Q: What does MS2 give for WSbF (P-6m2) (at 1 GPa)?
A: The calculated energy gap is 0.00 eV.

Task: estimate the PBE result for AgAlSeS (I2<sub>1</sub>2<sub>1</sub>2<sub>1</sub>, orthorhombic) (-3% (001) biaxial strain).
Answer: V/N 22.9 Å3/atom

Task: estimate the PET-OMat-S (machine-learned potential) result for Ag5Pd3 (I4/mmm).
Answer: bulk modulus 113 GPa

Q: What does r2SCAN give for CuIn (R-3m)?
A: The N(E) within ~0.2 eV of E<sub>F</sub> is 0.353 states/eV per atom and the ⟨v<sub>F</sub>⟩ is 12.32 10⁵ m/s.

Q: What does PBEsol give for BaSrHfTiO6 (Pmmm) (-1% uniaxial strain along [001])?
A: The V/N is 13.1 Å3/atom.

Task: estimate the r2SCAN result for Hg<sub>2</sub>SSe (Cm, monoclinic).
Answer: V/N 27.9 Å3/atom

Q: What does HSE06@PBE give for Sn<sub>3</sub>S<sub>4</sub>Se<sub>2</sub> (Cm, monoclinic)?
A: The calculated energy gap is 1.55 eV.

Task: estimate the RPBE result for Li<sub>2</sub>BiNbO<sub>6</sub> (R3, rhombohedral) (remark: doubtful: it includes the strain energy of another functional's geometry).
Answer: E<sub>f</sub> -1.68 eV per atom